crystal; space group; system; theory; result
BaGe2O3; C2/c, No. 15; at 2 GPa; evGW0@PBEsol; computed band gap 2.65 eV
K3TeO3F3; R3, No. 146; -; SevenNet-l3i5 (machine-learned potential); volume 18.1 Å³/atom
Nb6FeRu; Pm-3, No. 200; -; BEEF-vdW; bulk modulus 198 GPa
calcium metavanadate; P4/mmm, No. 123; constrained to the CaTa2O6 lattice; LDA; density of states within about 0.2 eV of the Fermi level 0.234 states/eV per atom